crystal	space group	case	theory	result
SnPtS4	-	sheet, +3% uniaxial strain along a shortest lattice vector	HSE06	theoretical electronic band gap 2.23 eV
HfZrCN	R3m	-	PBE	density of states within about 0.2 eV of the Fermi energy 0.244 states/eV per atom; mean Fermi velocity ⟨v_F⟩ 8.354 10⁵ m/s
BaPbZr₂O₆	Pmm2, orthorhombic	+1.6% uniaxial strain along [001], other dimensions held	PBE0@PBE	theoretical lowest direct band-gap energy E_dir 5.684 eV
SnGeBi4Te8	C2/m	-	MACE-MPA-0 (machine-learned potential)	bulk elastic modulus 37 GPa